Computed values

TiSi2 (Fddd), Pt on Si's site, with a the shortest axis and c the longest by r2SCAN meta-GGA (remark: not checked against measurements) -> formation energy relative to the most stable Pt site in the extreme Ti-rich limit, where a native defect has zero formation energy 0.00 eV, formation energy relative to the most stable Pt site in the extreme Si-rich limit, where a native defect has zero formation energy 4.10 eV, ΔE<sub>f</sub> relative to the most stable Pt site (midpoint chemical potentials) 1.36 eV
cobalt monosilicide (P2<sub>1</sub>3, cubic), platinum-for-cobalt substitution by RPBE (remark: not checked against measurements) -> formation energy relative to the most stable Pt site in the extreme Co-rich limit, where a native defect has zero formation energy 0.32 eV, formation energy relative to the most stable Pt site in the extreme Si-rich limit, where a native defect has zero formation energy 0.00 eV, ΔE<sub>f</sub> relative to the most stable Pt site (midpoint chemical potentials) 0.00 eV
tungsten disilicide (I4/mmm, tetragonal), platinum-for-silicon substitution by r2SCAN meta-GGA (remark: not checked against measurements) -> formation energy relative to the most stable Pt site in the extreme W-rich limit, where a native defect has zero formation energy 0.00 eV, formation energy relative to the most stable Pt site in the extreme Si-rich limit, where a native defect has zero formation energy 4.25 eV, ΔE<sub>f</sub> relative to the most stable Pt site (midpoint chemical potentials) 0.12 eV
nickel monosilicide (Pnma, orthorhombic), platinum-for-nickel substitution by RPBE (remark: not checked against measurements) -> formation energy relative to the most stable Pt site in the extreme Ni-rich limit, where a native defect has zero formation energy 0.00 eV, formation energy relative to the most stable Pt site in the extreme Si-rich limit, where a native defect has zero formation energy 0.00 eV, ΔE<sub>f</sub> relative to the most stable Pt site (midpoint chemical potentials) 0.00 eV
CuAl2 (I4/mcm), Pt on Al's site by RPBE (remark: not checked against measurements) -> formation energy relative to the most stable Pt site in the extreme Cu-rich limit, where a native defect has zero formation energy 0.46 eV, formation energy relative to the most stable Pt site in the extreme Al-rich limit, where a native defect has zero formation energy 1.60 eV, ΔE<sub>f</sub> relative to the most stable Pt site (midpoint chemical potentials) 1.03 eV
niobium disilicide (P6<sub>2</sub>22, hexagonal), platinum-for-silicon substitution by RPBE (remark: not checked against measurements) -> formation energy relative to the most stable Pt site in the extreme Nb-rich limit, where a native defect has zero formation energy 0.00 eV, formation energy relative to the most stable Pt site in the extreme Si-rich limit, where a native defect has zero formation energy 3.42 eV, ΔE<sub>f</sub> relative to the most stable Pt site (midpoint chemical potentials) 0.28 eV
tantalum disilicide (P6<sub>2</sub>22, hexagonal), platinum-for-silicon substitution by RPBE (remark: not checked against measurements) -> formation energy relative to the most stable Pt site in the extreme Ta-rich limit, where a native defect has zero formation energy 0.00 eV, formation energy relative to the most stable Pt site in the extreme Si-rich limit, where a native defect has zero formation energy 2.30 eV, ΔE<sub>f</sub> relative to the most stable Pt site (midpoint chemical potentials) 0.00 eV